Computed values

Q: What does r2SCAN+rVV10 give for the tetragonal ScVO$_{4}$ (110)/hexagonal ZnO (11-20) interface?
A: The W$_{sep}$ is 0.691 J m⁻², the shortest interatomic distance across the interface is 1.99 angstrom and the interfacial dipole shift is 0.341 eV.

Task: estimate the r2SCAN+rVV10 result for the cubic Al (100)/rhombohedral KPrS$_{2}$ (10-14) interface, coincidence cell 2 (remark: this method failed a lab check: work of separation).
Answer: W$_{sep}$ 0.588 J m⁻²

Q: What does r2SCAN+rVV10 give for the orthorhombic WTe$_{2}$ (001)/cubic BeSe (110) interface (remark: this method failed a lab check: work of separation)?
A: The W$_{sep}$ is 0.206 J m⁻².

Q: What does r2SCAN+rVV10 give for the cubic Li (111)/TiSi$_{2}$ (010) (Fddd) interface?
A: The W$_{sep}$ is 1.98 J m⁻², the shortest interatomic distance across the interface is 2.54 angstrom and the contact potential difference Φ(Li) − Φ(TiSi$_{2}$) is -1.69 eV.

Task: estimate the r2SCAN+rVV10 result for the trigonal TiTe$_{2}$ (0001)/tetragonal CuAlS$_{2}$ (101) interface (remark: this method failed a lab check: work of separation).
Answer: W$_{sep}$ 0.273 J m⁻²

Q: What does r2SCAN+rVV10 give for the monoclinic HfZrO$_{4}$ (001) [ferroelectric hafnia (100)]/orthorhombic Si$_{2}$N$_{2}$O (110) interface?
A: The W$_{sep}$ is 2.82 J m⁻², the shortest interatomic distance across the interface is 1.66 angstrom and the interfacial dipole shift is -0.560 eV.

Task: estimate the r2SCAN+rVV10 result for the orthorhombic TiSi (001)/tetragonal Ba$_{2}$ZrO$_{4}$ (110) interface (remark: this method failed a lab check: work of separation).
Answer: W$_{sep}$ 1.50 J m⁻²

Task: estimate the r2SCAN+rVV10 result for Pm-3m LaZn(110) on F-43m CdS(110) (remark: this method failed a lab check: work of separation).
Answer: W$_{sep}$ 1.80 J m⁻²

Q: What does r2SCAN+rVV10 give for the orthorhombic ScAlN$_{2}$ (010) [wurtzite (10-10)]/tetragonal SnO$_{2}$ (100) interface?
A: The W$_{sep}$ is 3.27 J m⁻², the shortest interatomic distance across the interface is 2.18 angstrom and the interfacial dipole shift is -3.08 eV.

Q: What does r2SCAN+rVV10 give for the cubic Cu (100)/orthorhombic Rb$_{2}$PtS$_{2}$ (001) interface (remark: this method failed a lab check: work of separation)?
A: The W$_{sep}$ is 0.506 J m⁻².

Task: estimate the r2SCAN+rVV10 result for the cubic Li (111)/tetragonal MoO$_{2}$ (101) interface, coincidence cell 3.
Answer: W$_{sep}$ 3.07 J m⁻² and shortest interatomic distance across the interface 1.82 angstrom

Task: estimate the r2SCAN+rVV10 result for the cubic Au (110)/cubic Ba$_{2}$MgWO$_{6}$ (110) interface, coincidence cell 3 (remark: this method failed a lab check: work of separation).
Answer: W$_{sep}$ 1.11 J m⁻²

Task: estimate the r2SCAN+rVV10 result for the tetragonal Nb$_{3}$Si$_{2}$ (100)/W (100) (Im-3m) interface, coincidence cell 2.
Answer: W$_{sep}$ 5.11 J m⁻², shortest interatomic distance across the interface 2.42 angstrom and contact potential difference Φ(Nb$_{3}$Si$_{2}$) − Φ(W) -0.0567 eV

Q: What does r2SCAN+rVV10 give for the cubic ZrC (100)/cubic HfW$_{2}$ (100) interface?
A: The W$_{sep}$ is 3.82 J m⁻², the shortest interatomic distance across the interface is 2.01 angstrom and the contact potential difference Φ(ZrC) − Φ(HfW$_{2}$) is -0.0772 eV.

Task: estimate the r2SCAN+rVV10 result for the monoclinic HgCdO$_{2}$ (100)/cubic Si (111) interface.
Answer: W$_{sep}$ 2.77 J m⁻², shortest interatomic distance across the interface 1.63 angstrom and interfacial dipole shift 0.242 eV

Q: What does r2SCAN+rVV10 give for the cubic LaPd$_{3}$ (100)/orthorhombic NbB (010) interface, coincidence cell 2?
A: The W$_{sep}$ is 4.50 J m⁻², the shortest interatomic distance across the interface is 2.45 angstrom and the contact potential difference Φ(LaPd$_{3}$) − Φ(NbB) is 0.714 eV.

Q: What does r2SCAN+rVV10 give for Cmcm YGe(010) on Im-3m W(110), fit 3?
A: The W$_{sep}$ is 3.62 J m⁻², the shortest interatomic distance across the interface is 2.62 angstrom and the contact potential difference Φ(YGe) − Φ(W) is -0.557 eV.

Q: What does r2SCAN+rVV10 give for the cubic Au (100)/tetragonal BaZrN$_{2}$ (001) interface (remark: this method failed a lab check: work of separation)?
A: The W$_{sep}$ is 0.991 J m⁻².

Task: estimate the r2SCAN+rVV10 result for the hexagonal SrP (10-10)/tetragonal Bi$_{2}$O$_{2}$Se (103) interface.
Answer: W$_{sep}$ 1.46 J m⁻², shortest interatomic distance across the interface 2.36 angstrom and interfacial dipole shift -0.921 eV

Q: What does r2SCAN+rVV10 give for the monoclinic Zn$_{3}$Mo$_{2}$O$_{9}$ (001)/cubic Ge (111) interface?
A: The W$_{sep}$ is 1.24 J m⁻², the shortest interatomic distance across the interface is 1.85 angstrom and the interfacial dipole shift is -0.295 eV.

Task: estimate the r2SCAN+rVV10 result for the tetragonal Ti$_{5}$Te$_{4}$ (110)/cubic NaH (100) interface (remark: this method failed a lab check: work of separation).
Answer: W$_{sep}$ 0.447 J m⁻²

Task: estimate the r2SCAN+rVV10 result for Fm-3m Au(100) on Pnma SrH2(011), fit 3 (remark: this method failed a lab check: work of separation).
Answer: W$_{sep}$ 1.56 J m⁻²

Q: What does r2SCAN+rVV10 give for the rhombohedral RbYS$_{2}$ (0001)/cubic InP (111)A interface, coincidence cell 3?
A: The W$_{sep}$ is 0.323 J m⁻², the shortest interatomic distance across the interface is 3.42 angstrom and the interfacial dipole shift is -1.57 eV.

Task: estimate the r2SCAN+rVV10 result for the cubic BaO (100)/tetragonal ZnGeAs$_{2}$ (110) interface, coincidence cell 2.
Answer: W$_{sep}$ 0.349 J m⁻², shortest interatomic distance across the interface 3.37 angstrom and interfacial dipole shift -1.20 eV

Task: estimate the r2SCAN+rVV10 result for the orthorhombic ZrSi$_{2}$ (010)/cubic InAs (110) interface (remark: this method failed a lab check: work of separation).
Answer: W$_{sep}$ 1.86 J m⁻²

Task: estimate the r2SCAN+rVV10 result for the cubic K$_{2}$S (111)/cubic Ge (111) interface.
Answer: W$_{sep}$ 0.496 J m⁻², shortest interatomic distance across the interface 2.29 angstrom and interfacial dipole shift -2.56 eV

Q: What does r2SCAN+rVV10 give for the rhombohedral Ga$_{2}$O$_{3}$ (0001)/cubic InP (111)B interface?
A: The W$_{sep}$ is 1.48 J m⁻², the shortest interatomic distance across the interface is 2.07 angstrom and the interfacial dipole shift is 0.780 eV.

Q: What does r2SCAN+rVV10 give for the trigonal ZrS$_{2}$ (0001)/tetragonal MgAs$_{4}$ (100) interface?
A: The W$_{sep}$ is 0.286 J m⁻², the shortest interatomic distance across the interface is 2.44 angstrom and the interfacial dipole shift is 0.861 eV.

Task: estimate the r2SCAN+rVV10 result for the cubic La (100)/cubic HoTe (100) interface.
Answer: W$_{sep}$ 1.11 J m⁻², shortest interatomic distance across the interface 3.30 angstrom and contact potential difference Φ(La) − Φ(HoTe) -0.636 eV

Q: What does r2SCAN+rVV10 give for the tetragonal MgF$_{2}$ (110)/rhombohedral Ag$_{3}$AsS$_{3}$ (11-20) interface?
A: The W$_{sep}$ is 0.588 J m⁻², the shortest interatomic distance across the interface is 2.33 angstrom and the interfacial dipole shift is 0.461 eV.

Task: estimate the r2SCAN+rVV10 result for Fdd2 PtF4(100) on Pnnm FeP2(010).
Answer: W$_{sep}$ 2.78 J m⁻², shortest interatomic distance across the interface 1.54 angstrom and interfacial dipole shift 5.86 eV

Task: estimate the r2SCAN+rVV10 result for the monoclinic BaTi$_{2}$O$_{5}$ (10-1)/cubic KZnF$_{3}$ (110) interface.
Answer: W$_{sep}$ 1.58 J m⁻², shortest interatomic distance across the interface 1.89 angstrom and interfacial dipole shift 0.0616 eV